1. TiNbAlC(10-10) surface (P-3m1), d_slab = 13.3 Å: GGA-PBE DOS near EF (about ±0.2 eV) 0.554 states/eV per atom
2. K2SbNbO6 (Pmm2), neutral K antisite on the Sb site (K_Sb), 40-atom cell, chemical potentials of the pure elements: LDA (remark: doubtful: it includes the strain energy of another functional's geometry) formation energy E_f 6.50 eV
3. Mg2ZnO3 (P-6m2), Au dopant on a Mg site (Au_Mg) (site 3 of 3), 1 out of 16: r²SCAN unit-cell edge length a 3.502 Å, c 12.79 Å, avg. dopant–NN distance (5 neighbors) 2.284 Å, relative change in mean atomic volume 1.619 %
4. SrSi6 (Cmcm): GGA-PBE DOS near EF (about ±0.4 eV) 0.261 states/eV per atom
5. CaCd3 (Pm-3m): GGA-PBE (remark: doubtful) DOS near EF (about ±0.4 eV) 0.513 states/eV per atom
6. SrPbHfTiO6 (Pmmm): r2SCAN+rVV10 hole effective mass mh* harmonically averaged over directions 0.505 mₑ, highest Γ-point phonon frequency of the simulation cell 830.0 cm⁻¹
7. In7P5As2 (Cm), neutral P antisite on the As site (P_As), 28-atom cell, chemical potentials of the pure elements: PET-MAD-S 1.6 (machine-learned potential) formation energy E_f -0.01 eV
8. Cu3Au-type ScPt3, neutral interstitial N (N_i), Pt-rich limit, 32-atom supercell: MACE-MPA-0 (machine-learned potential) formation energy E_f 2.22 eV